## kusachiite (Bi2CuO4)
r²SCAN+U results
ρ_calc: 8.57 g/cm³
decomposition energy (negative if stable): -29 meV/atom
observed: density = 8.64 g/cm³ (kusachiite, X-ray density)

## CuBe2CoO4 (R3m)
r²SCAN+U results
ρ_calc: 5.11 g/cm³
decomposition energy (negative if stable): 16 meV/atom

## NaScSi (P4/nmm)
DFT-r2SCAN results
ρ_calc: 2.05 g/cm³
energy of cohesion: 3.57 eV per atom

## Sc2Mg12N3 (P3m1)
DFT-r2SCAN results
ρ_calc: 2.21 g/cm³
decomposition energy (negative if stable): 96 meV/atom
energy of cohesion: 3.08 eV per atom
density of states at the Fermi level: 0.33 per eV per atom